Calculated properties

compound, symmetry, case, functional, ΔEf [eV/atom]
In2AsSb, P4mm, started as Pmm2, SevenNet-l3i5 (machine-learned potential), 0.00